First-principles data

formula; case; functional; remark; result
interface between CuTe and β-Ga₂O₃ (100); -; DFT-r2SCAN; -; specific interfacial energy 1.33 J/m²
Sr₃SiO₅ (110)/WS₂ (0001) junction; -; r²SCAN+rVV10 with HSE06 band edges; -; "valence band offset (film relative to the substrate) 0.03 eV; conduction band offset (film relative to the substrate) 4.14 eV"
Te-for-P substitution at the TiN/InP interface, TiN(001) ∥ InP(001); 1.43×10¹⁴ cm⁻²; DFT-HSE06; "the reference site may not be converged; a lone dopant may differ; an idealized interface; the same calculation in r2SCAN failed its lab check on Si and Ge"; segregation energy E_seg from the InP interior -1.37 eV
interface between YPt₂ and AlN (0001); -; DFT-r2SCAN; -; specific interfacial energy 1.67 J/m²
In substituting for Si at the MoSi₂(110)/Si(111) interface; 1.95×10¹⁴ cm⁻²; DFT-r2SCAN; "an idealized interface; this method failed its lab check"; "electron Schottky barrier height 0.30 eV; ΦBp 0.48 eV"
Cu₆Sn₅ (001)/AlSb (110) interface; -; r²SCAN+rVV10; -; "shortest film–substrate distance 2.50 Å; interface dipole barrier -0.12 eV"
SiO₂ (001) [P4₁2₁2]/Bi₂Se₃ (0001) junction; -; r²SCAN+rVV10 with HSE06 band edges; -; valence band offset (film relative to the substrate) -3.18 eV
SrBi₂Ta₂O₉ (100)/Ca₃Ti₂O₇ (100) junction; -; r²SCAN+rVV10 with HSE06 band edges; -; "valence band offset (film relative to the substrate) -0.07 eV; conduction band offset (film relative to the substrate) -0.36 eV"
F-43m BN(110) on Fm-3m NiSi2(110); -; r²SCAN+rVV10; "an idealized interface; this method failed its lab check"; "clamped-ion inverse interface capacitance -1.5 m²/F; frozen-ion interfacial contribution to the equivalent oxide thickness -0.5 Å"
interface between YRh and GaN (0001̄); -; DFT-r2SCAN; -; specific interfacial energy 0.90 J/m²
Sr-ended SrHfO₃ (010) with a La (001) overlayer; -; r²SCAN+rVV10; -; film–substrate separation 2.61 Å
Pd(001) on MgF2(100) (rutile structure); -; r²SCAN+rVV10; this method failed a lab check: a work of adhesion's change between two substrates; "interfacial cleavage energy 0.44 J/m²; metal–substrate work of adhesion Wa (not exceeding 2σ_metal) 0.44 J/m²; equilibrium wetting angle θeq 142 °"
a-HfO₁.₇₁N₀.₁₉/single-layer MoS₂ insulator-semiconductor interface; -; DFT-r2SCAN; "a learned potential made the glass; this method failed its lab check"; "dielectric film density 9.211 g cm⁻³; electronic contribution to the insulator's dielectric constant 4.431"
WSi₂ (110)/BaO₂H₂ (101̄) interface; -; r²SCAN+rVV10; this method failed a lab check: work of separation; work of separation (WoS) 1.07 J/m²
MgAl₂O₄ (100)/CrN (100) junction; -; r²SCAN+rVV10 with HSE06 band edges; -; "valence band offset (film relative to the substrate) -2.91 eV; conduction band offset (film relative to the substrate) 2.74 eV"
interface between Lu₅Si₃ and Si (001), with Ba segregation; -; DFT-r2SCAN; -; specific interfacial energy 0.84 J/m²
V₂AlC (0001)/GeSe (100) interface; -; r²SCAN+rVV10; this method failed a lab check: work of separation; work of separation (WoS) 2.90 J/m²
single-layer arsenene in contact with ZrSiSe; -; r²SCAN+rVV10 with HSE06 band edges; this method failed a lab check: a barrier's change between two contacts, against spectra; "n-type SBH 1.359 eV; p-type SBH 0.746 eV"
GaN/In₀.₁₂₅Al₀.₁₈₇₅Ga₀.₆₈₇₅N heterojunction, coherently strained to (101̄0)-oriented GaN; -; HSE06 with spin–orbit coupling; -; "conduction band offset (second layer relative to the first layer) -0.127 eV; calculated energy gap of the first layer 3.222 eV; calculated energy gap of the second layer 3.024 eV"
Ni on CdZnTe2(110); -; r²SCAN with HSE06 band edges; "this method failed a lab check: a barrier's change between two contacts on one III–V crystal; this method failed a lab check: a barrier's change between two nitrides or other such compounds on Si or Ge"; "n-type SBH 0.64 eV; p-type SBH 0.84 eV"
Nb₂B₃ (111) contact on In₂Ge₂O₇ (111); -; r²SCAN+rVV10 with HSE06 band edges; this method failed a lab check: a barrier's change between two metals on one substrate; "n-type SBH 0.27 eV; p-type SBH 3.61 eV"
HfS₂ (0001)/Rb₂PtS₂ (011) junction; -; r²SCAN+rVV10 with HSE06 band edges; -; "valence band offset (film relative to the substrate) -0.90 eV; conduction band offset (film relative to the substrate) -1.46 eV"
InGaSb (In content 12.5%)/AlGaSb (Al content 56.25%) heterojunction, coherently strained to (001)-oriented In₀.₁₂₅Ga₀.₈₇₅Sb; -; HSE06 with spin–orbit coupling; -; "conduction band offset (second layer relative to the first layer) 0.537 eV; valence band offset (first layer relative to the second layer) 0.263 eV; calculated energy gap of the first layer 0.416 eV; calculated energy gap of the second layer 1.216 eV"
VN (100)/NiO (100) interface; -; r²SCAN+rVV10; -; shortest film–substrate distance 2.06 Å
crystalline AuTa on an a-HfO₂ substrate, with 2 O/nm² at the interface; -; DFT-r2SCAN; a learned potential made the glass; "separated-electrode WF 4.808 eV; rigid work of separation 2.906 J/m²"
single-layer HfSe₂ in contact with TiN (110); -; r²SCAN+rVV10; -; "unrelaxed W_sep 1.364 J/m²; vertical separation dz at the interface 2.554 Å; WF of the contact 3.080 eV; sheet-induced vacuum level shift 1.689 eV"
WP₂ (010) contact on AgScO₂ (011̄2); -; r²SCAN+rVV10 with HSE06 band edges; this method failed a lab check: a barrier's change between two metals on one substrate; "n-type SBH 1.11 eV; p-type SBH 2.41 eV"
Al0.625Ga0.375Sb/Al0.9375Ga0.0625Sb on GaSb(001); -; HSE06 with spin–orbit coupling; -; "conduction band offset (second layer relative to the first layer) -0.021 eV; valence band offset (first layer relative to the second layer) 0.143 eV; calculated energy gap of the first layer 1.302 eV; calculated energy gap of the second layer 1.423 eV"
P63mc AlN(10-10) on P-3m1 SrZn2P2(10-11); -; r²SCAN+rVV10; -; "work of separation (WoS) 1.05 J/m²; shortest film–substrate distance 2.02 Å; interface dipole barrier 0.51 eV"
ZnSiAs₂ (110)/LaTaO₄ (100) junction; -; r²SCAN+rVV10 with HSE06 band edges; -; "valence band offset (film relative to the substrate) 3.74 eV; conduction band offset (film relative to the substrate) 0.43 eV"
crystalline V₃YN₄ on an a-ZrO₂ substrate, with 7 O/nm² at the interface; -; DFT-r2SCAN; a learned potential made the glass; separated-electrode WF 4.171 eV
CrN (100)/monoclinic Al₂O₃ (100) interface; -; r²SCAN+rVV10; -; "work of separation (WoS) 2.55 J/m²; shortest film–substrate distance 2.00 Å; interface dipole barrier 0.38 eV"